Ga-Zn-O in the amorphous phase (Ga:Zn at. ratio 2:1), Ga atom (bonded to 4 O; 3.25 Å from the defect) at an O vacancy with two H 3.4 and 5.8 Å away (charge +2; as one H on metal and a hydroxyl; the missing O was bonded to 2 Ga and 1 Zn; the metals nearest to the vacant site are Ga at 1.7 Å, Ga at 2.0 Å, Zn at 2.2 Å, Ga at 3.3 Å and Zn at 3.4 Å) by DFT (r2SCAN) (remark: not checked against measurements; a learned potential made the glass; includes a lasting rearrangement of the glass; without the cell's charged background, about 0.2 eV higher per unit of positive charge; with the core hole its sign may differ) => initial-state Ga 1s core-level binding energy shift relative to the Ga average in the defect-free film 0.09 eV, initial-state Ga 1s core-level binding energy shift relative to the same atom in the defect-free structure 0.19 eV
diamond-cubic Ge (Fd-3m), Mn at a substitutional site (MnGe), neutral, 3 unpaired electrons by DFT (r2SCAN) => Mn off-centering distance d_off 0.03 Å
In-Ga-O in the amorphous phase (In:Ga at. ratio 1:5), In atom (bonded to 6 O; 3.71 Å from the defect) at an O vacancy (charge 0; the missing O was bonded to 3 Ga; nearest metals Ga at 1.4 Å, Ga at 1.6 Å, Ga at 2.8 Å, Ga at 3.2 Å and Ga at 3.4 Å) by DFT (r2SCAN) (remark: not checked against measurements; a learned potential made the glass; with the core hole its sign may differ) => initial-state In 1s core-level binding energy shift relative to the In average in the defect-free film -0.43 eV, initial-state In 1s core-level binding energy shift relative to the same atom in the defect-free structure -0.24 eV
sublimation 1/2 Ga2(C7H10F6NO2)2(Me)4(s) → GaC9F6H16NO2(g) (C7H10F6NO2 has SMILES COCCNCC([O-])(C(F)(F)F)C(F)(F)F), molecular crystal, space group P21/c, 2 formula units per primitive cell, hypothetical packing copied from the In analogue by r2SCAN-D4//rev-vdW-DF2 (remark: the same calculation in rev-vdW-DF2 missed its lab check on differences between like compounds; the molecule's bonds changed as the crystal relaxed, so its structure may be wrong; the molecule's bonding changes as it leaves the crystal) => molar sublimation enthalpy Δ_subH_m(298 K) 100.4 kJ mol⁻¹